Simulation summary

crystal & space group & theory & average Ge-site bond length (2 nearest neighbors) [Å] \\
\hline
Y2Mn2Ga2Ge & C2/m, monoclinic & r2SCAN meta-GGA & 2.277 \\
PtGe2O4 & P21/c, monoclinic & r2SCAN+rVV10 & 1.859 \\